First-principles data

r2SCAN+rVV10 predicts that Y4CuTeSe2 [P2/m] has a nearest-neighbour bond length d(Y–Cu) of 2.84 Å, a nearest-neighbour bond length d(Y–Se) of 2.84 Å and a nearest-neighbour bond length d(Y–Te) of 3.00 Å.